Computed values

formula, theory, remark, result
GeO2 (10-10) (P3121) deposited on Au (111) (Fm-3m), r2SCAN+rVV10, an idealized interface; this method failed its lab check, frozen-ion inverse interfacial capacitance -3.5 m²/F; EOT adder in the frozen-ion approximation -1.2 Å
LaPt5/CdTe (001), r2SCAN meta-GGA, -, interfacial energy γ 0.23 J/m²